Simulation summary

Compound	Symmetry	Case	Method	Computed band gap [eV]	lab value
half-Heusler LiZnAs	F-43m	-3% biaxial strain in the (001) plane, other dimensions held	HSE06@PBE	1.45	unstrained LiZnAs (F-43m): band gap = 1.51 eV
BAlSb2	P-4m2	-	PBEsol	0.00	-